[LAK ΔSCF on r²SCAN geometries] amorphous In-Zn oxide (In:Zn = 1:1), metal atom (of those within 4 Å) whose 1s level changes most at interstitial H (charge +1) (remark: not checked against measurements; a learned potential made the glass; without the cell's charged background, about 0.2 eV higher per unit of positive charge; some sites aren't minima in HSE06; some sites include a lasting rearrangement of the glass): mean Zn 2p core-level binding-energy shift over 7 Zn sites (relative to the Zn mean in the defect-free film) = 0.17 eV, Zn 2p binding energy minus its mean value in the defect-free film (minimum over 7 Zn sites) = -0.20 eV, Zn 2p chemical shift with respect to the average Zn 2p binding energy in the defect-free film, highest of 7 sites where that atom is zinc = 0.55 eV
[ωB97X-D3(BJ)] gaseous Si(O)H2, name: dihydridooxosilicon: harmonic wavenumber of normal mode 1 of 6 in order of increasing frequency = 700 1/cm, harmonic wavenumber of normal mode 2 of 6 in order of increasing frequency = 723 1/cm, harmonic wavenumber of normal mode 3 of 6 in order of increasing frequency = 1018 1/cm, harmonic wavenumber of normal mode 4 of 6 in order of increasing frequency = 1261 1/cm, harmonic wavenumber of normal mode 5 of 6 in order of increasing frequency = 2261 1/cm, harmonic wavenumber of normal mode 6 of 6 in order of increasing frequency = 2267 1/cm
[r²SCAN+rVV10] adsorbate-free Ru(0001), band of the rock of CH3 bonded to Ru and Si (mixed with the rock of CH3 bonded to Si; the highest in wavenumber of 3 such; one mode per cell) at the reacting site before the step Cl* + SiMe3* → SiMe3Cl (earlier: SiMe3Cl dissociates at its bond to Cl), 1.0 nm² per periodic cell (remark: not checked against measurements): surface-normal component of the infrared intensity per cell = 34 km/mol
[LAK on r²SCAN geometries] a-InGaZnO4 model prepared by cooling at 270 K/ps, O atom (bonded to 2 In and 1 Zn; 2.76 Å from the defect) at an O vacancy (charge +2; the missing O was bonded to 2 In and 1 Ga; nearest metals In at 2.6 Å, In at 2.6 Å, Zn at 2.8 Å, In at 2.9 Å and Ga at 3.1 Å) (remark: such values missed their lab check; a learned potential made the glass): electric quadrupole coupling constant C_Q of the O-17 nucleus = 5.69 MHz
[rev-vdW-DF2] MoO2Cl2 on a tetragonal MoSi2(110) surface terminated by both Mo and Si atoms: d(Mo_ads–Si_surf), shortest = 2.42 Å, shortest bond from adsorbate Mo to surface Mo = 2.84 Å, d(Cl_ads–Mo_surf), shortest = 2.52 Å, d(O_ads–Si_surf), shortest = 1.74 Å, d(O_ads–Mo_surf), shortest = 2.02 Å, largest Mo-Cl bond length inside the adsorbate = 2.59 Å
[DFT-HSE06] monoclinic HfO2, tellurium-on-oxygen substitution, at the O site with 3 Hf neighbors (average distance 2.08 Å), spin moment 1 μB in the +3 charge state and 0 μB in the +2 charge state, with the +3 charge state in a metastable structure (remark: it has rearranged away from the named sites; one charge is never the lowest (negative U)): (3+/2+) charge transition level above the VBM = 1.85 eV, (3+/2+) charge transition level below the CBM = 3.87 eV
[DFT-PBEsol] α-Al2O3 (No. 167), cobalt-on-aluminum substitution, -1 charge state with 3 unpaired e⁻: smallest eigenvalue of the on-site force-constant matrix of Co = 11.7 eV/Å², intermediate principal on-site spring constant k_mid of cobalt = 17.2 eV/Å², maximum principal value of the onsite force-constant tensor Φii of the cobalt atom = 17.2 eV/Å²
[ωB97M-V/SMD//B3LYP-D4] the second intermediate in the aqueous cleavage of the Si-O bond of Si(OH)2-O in the ring Si(OH)2O(SiH2O)3 (a cluster model of SiO2) by HF, 3 further explicit waters, etchant at 1 mol/L, associative path; at this point: adduct: Wiberg bond order (WBO) of the silicon–oxygen bond to the leaving group = 0.34, IAO charge on the central Si atom = 1.93 e, IAO charge on the leaving O = -0.86 e, Wiberg bond index (WBI) for the new Si-F bond = 0.54
[ωB97M-V/SMD//B3LYP-D4] the second transition state in the aqueous cleavage of the Si-C bond of Si(OSiH3)3-CH3 (a cluster model of a low-k organosilicate) by water, 3 further explicit waters, in pure water, associative path; at this point: Si-C breaks and H transfer: Wiberg bond order (WBO) of the silicon–carbon bond to the leaving group = 0.44, IAO charge on the central Si atom = 1.81 e, IAO charge on the leaving C = -0.87 e
[DFT-r2SCAN] cubic Y2O3 (Ia-3), vacancy of O, net spin 1 μB at charge +1 and 0 μB at charge 0 (remark: the host also self-traps holes; such energies were too low in their lab check): vertical photoluminescence energy for hole capture at charge 0 = 2.74 eV, vertical photoionisation energy for hole release from charge state +1 = 4.17 eV
[DFT-r2SCAN] amorphous InGaZnO_x (In/Ga/Zn molar ratio 1/3/6), O atom (bonded to 1 In and 3 Zn; 3.62 Å from the defect) at an O vacancy (charge 0; the missing O was bonded to 1 Ga and 3 Zn; nearest metals Zn at 1.5 Å, Zn at 1.6 Å, Zn at 1.9 Å, Ga at 2.6 Å and Zn at 3.1 Å) (remark: not checked against measurements; a learned potential made the glass; includes a lasting rearrangement of the glass; with the core hole its sign may differ): initial-state oxygen 1s core-electron binding energy minus its mean value in the film without defects = -0.40 eV, defect-induced initial-state shift in the O 1s binding energy of the same atom = 0.12 eV
[r²SCAN+rVV10] ZrO2 in the tetragonal P42/nmc structure with Ga replacing 6.25% of the cations, charge-balanced by vacancies on 1.56% of the O sites, in-plane cell vectors of the polar phase's (001) plane scaled by +1% biaxial strain, own orientation of lowest energy, one special quasi-random Zr30Ga2O63 cell (remark: the tetragonal cell is distorted, and is tetragonal only on average): mean Born effective charge on Ga atoms = 3.33 e, mean Born effective charge on Zr atoms = 5.33 e, mean Born effective charge on O atoms = -2.64 e
[RPBE//rev-vdW-DF2] reaction Ru(tmm)(CO)3(g) + SiH3N(CH3)2(g) → RuSi(s) + CH3NCH2(g) + 4/3 CH3CCH(g) + 3 CO(g) + 7/3 H2(g), tmm: trimethylenemethane (remark: this method missed its lab check, putting depositions too far uphill): ΔE_elec of reaction = 3.95 eV, reaction free energy at 200 °C with each gas at 1 bar = -0.44 eV, reaction free energy at 300 °C with each gas at 1 bar = -1.24 eV, reaction free energy at 400 °C with each gas at 1 bar = -2.04 eV
[DFT-PBEsol] single Mo adatom at a close-packed Mo(110) step with Zn occupying half of the edge sites in alternation (remark: the same calculation in r2SCAN+rVV10 missed its lab check on metal adatoms; the adatom is metastable, as it's lower once it enters or rearranges the surface; the added element's arrangement is assumed): Ead at the lower side of the step edge (isolated-atom reference, negative = stable) = -6.513 eV
[binary-encounter-Bethe (BEB) theory on Hartree-Fock orbitals with an ωB97M-V threshold] gaseous GeH3Cl, name: chlorogermane (remark: not checked against measurements): Maxwellian electron-impact ionization rate coefficient at Te = 2 eV = 1.6e-16 m³/s, Maxwellian electron-impact ionization rate coefficient at Te = 3 eV = 1.5e-15 m³/s, Maxwellian electron-impact ionization rate coefficient at Te = 5 eV = 1.1e-14 m³/s, Maxwellian electron-impact ionization rate coefficient at Te = 10 eV = 5.8e-14 m³/s
[r²SCAN+rVV10] H–Ge(100)(2×1) with one Ge–H bond per dimer atom, surface Ge atom (bonded to 3 Ge, and to Mo of the adsorbate; level with the adsorbate-free surface's top heavy atom) beside the adsorbed product of the step Ge-H* + MoO2Cl2 → Ge-MoO2Cl* + HCl, 0.78 nm⁻² coverage (remark: the product may have lower forms): minimum Ge–Ge bond length = 2.45 Å, d_max(Ge–Ge) = 2.50 Å, Ge–Mo bond length to the adsorbate = 2.57 Å
[B2GP-PLYP-D3(BJ)//ωB97X-D3(BJ)] appearance of O⁺ from gaseous WO2F under electron impact (co-products: WOF + 2 e⁻) (remark: not checked against measurements): 0 K thermochemical threshold energy = 20.97 eV
[DFT-r2SCAN] Cl substituting for Al at the (101)[010] symmetric tilt grain boundary in θ-CuAl2, substituting on the most open Al site, one solute atom per 0.92 nm² (remark: not checked against measurements; a lower structure of the clean boundary exists; the solute relaxes over 1 Å off that site): segregation energy relative to a substitutional site in bulk CuAl2 (negative = favorable segregation) = -1.12 eV
[HSE06 on r²SCAN geometries] In-Zn-O in the amorphous phase (In:Zn at. ratio 1:5), O atom (bonded to 1 In and 3 Zn; 3.91 Å from the defect) at an O vacancy (charge +2; the missing O was bonded to 4 Zn; nearest metals Zn at 2.0 Å, Zn at 2.4 Å, Zn at 2.4 Å, Zn at 2.5 Å and Zn at 3.2 Å) (remark: such values missed their lab check; a learned potential made the glass; includes a lasting rearrangement of the glass): electric quadrupole coupling constant C_Q of the O-17 nucleus = 2.33 MHz
[PW6B95-D3(BJ)//ωB97X-D3(BJ) (ωB97X-V for some structures)] gas-phase ligand-exchange reaction WCl6 + BH3 → WHCl5 + BH2Cl (remark: not checked against measurements; one step's saddle wasn't found in DFT): TS enthalpy at 298 K relative to separated reactants (singlet pathway, step 1 of 2) = 12.6 kJ mol⁻¹
[r²SCAN with semicore states] amorphous In-Ga-Zn oxide (In:Ga:Zn = 2:3:1), In atom (bonded to 5 O at 2.11 to 2.21 Å) (the lower in coupling of 2 such), defect-free, quenched sample 2 (remark: such values missed their lab check, which had only other elements; a learned potential made the glass): ¹¹⁵In quadrupolar coupling constant C_Q = -140 MHz
[r²SCAN+rVV10] OH-terminated hexagonal La2O3(0001) at a coverage of 10.0 OH nm⁻², reaction O-H* + HfCl4 → O-HfCl3* + HCl, in-plane cell area 1.20 nm² (remark: other bonds change too; the saddle may be that of another motion; the slab has a lower form; the surface has many forms, and lower ones may exist): net Bader charge of the reacting Hf atom at the TS = 2.49 e, net Bader charge of the reacting Cl atom at the TS = -0.32 e
[r²SCAN+rVV10] HF on partially silylated alpha-cristobalite SiO2(101) with 2.4 OSiMe3 and 2.4 OH per nm², not dissociated, surface concentration 0.61E14 cm-2 (remark: one of several forms of this termination): shortest hydrogen bond donated by the adsorbate's F-H group, H···O distance = 1.63 Å, largest change in F-H bond length on adsorption = 0.033 Å
[scalar-relativistic Hartree-Fock] neutral Li atom interacting with a neutral S atom in vacuum, lowest-energy electronic solution found, vs. two non-interacting atoms (remark: not checked against measurements): interaction energy at a separation of 0.25 Å = 809.8 eV, interaction energy at a separation of 0.3 Å = 573.0 eV, interaction energy at a separation of 0.35 Å = 412.4 eV, interaction energy at a separation of 0.4 Å = 299.8 eV, interaction energy at a separation of 0.45 Å = 220.2 eV, interaction energy at a separation of 0.5 Å = 163.6 eV